Computed values

DFT-PBE run on CsHoZnTe3 [Cmcm, no. 63] finished: enthalpy of formation = -1.1 eV atom⁻¹
hybrid DFT (HSE06) run on Li2AuSb [F-43m, no. 216] finished: enthalpy of formation = -0.6 eV atom⁻¹
r2SCAN with spin-orbit coupling run on Cs2CdI2Br2 [Ama2, no. 40] finished: r2SCAN overall share of conduction-band-edge spins along a single axis = 51 %, valley splitting at the valence band maximum (r2SCAN) = 0.000 meV
DFT (r2SCAN) run on CeSc3Al4 [R-3m, no. 166] finished: largest atomic magnetic moment = 0.82 Bohr magnetons, saturation magnetization = 0.00 T, absolute value of the spin polarization at E_F = 0.0 %, ferromagnetic stabilization energy relative to the lowest competing magnetic order = -7 meV per magnetic atom
DFT (r2SCAN) run on CsRb2LuTa2O8 [P-3m1] finished: net magnetic moment μ = 0.0 μB per atom
r2SCAN+rVV10 run on CuGaSiSe4 [I-4] finished: density = 5.09 g/cm³, cohesive energy (E_coh) = 3.77 eV atom⁻¹; vs expt.: CuGaSiSe4 (tetragonal): density 4.74 g/cm³
DFT (r2SCAN) run on CrPSe3 [Cmc2_1, no. 36] finished: enthalpy of formation = -0.4 eV atom⁻¹
r2SCAN+rVV10 run on magnesium indium telluride [I-4, no. 82] finished: enthalpy of formation = -0.6 eV atom⁻¹
DFT (r2SCAN) run on lanthanum oxyselenide [P-3m1, no. 164] finished: enthalpy of formation = -3.4 eV atom⁻¹
DFT (r2SCAN) run on KNbSe2 [P6_3/mmc, no. 194] finished: first-stage gravimetric selenium release capacity = 18.2 %
hybrid DFT (HSE06) run on kesterite copper cadmium germanium sulfide [I-4, no. 82] finished: calculated E_g (direct) = 1.64 eV; vs expt.: Cu2CdGeS4 (orthorhombic, Pmn21): band gap 2.05 eV
r2SCAN+rVV10 run on NaNi2GeAs [P4/nmm, no. 129] finished: calculated energy band gap = 0.0 eV